With PBEsol+U, we obtain for the (1 0 0) face of H2MnOCl2 (space group #62) (13.3 Å film) a CBM depth below vacuum of 2.16 eV.

Calculations on a neutral Se vacancy (VSe) (site 2 of 3) in a sheet of WMoSSe3 (36-atom cell) with LDA (remark: doubtful) yield a CBM depth below vacuum of 4.72 eV.

With PBEsol, we obtain for the (11-20) face of Rb2AgRhCl6 (space group #164) (10.4 Å film) (remark: doubtful: this method may have relaxed the cell to another structure than the given one) a CBM depth below vacuum of 4.16 eV.

With HSE06, we obtain for an isolated sheet of SnGeSe3 (space group #14) (2 layers) a CBM depth below vacuum of 3.89 eV.

With HSE06, we obtain for the (010) surface of HPbOI (space group Pnma) (10.4 Å film) a CBM depth below vacuum of 2.23 eV.

With r²SCAN+D4, we obtain for the (11-20) face of InSiO3 (space group #162) (7.1 Å film) a CBM depth below vacuum of 4.53 eV.

With HSE06, we obtain for the (001) surface of Ca2MgO3 (space group Immm) (19.5 Å film) a CBM depth below vacuum of 0.98 eV.

Calculations on an isolated sheet of CaS2O6 with PBEsol yield a CBM depth below vacuum of 2.30 eV.

Calculations on the (110) surface of CdSnBi2 (space group I-42d) (9.5 Å film) with PBEsol yield a CBM depth below vacuum of 4.20 eV.

With HSE06+D3(BJ), we obtain for an isolated sheet of Ti2TeSe6 (space group #12) (1 layer) a CBM depth below vacuum of 4.89 eV.

Calculations on a (110) slab of Ba2AuSb (about 12 Å thick (on the ordered crystal's own axes)) with sX-LDA yield a CBM depth below vacuum of 2.67 eV.

With rVV10, we obtain for an isolated sheet of WSTe (space group #51) (1 layer) a CBM depth below vacuum of 3.89 eV.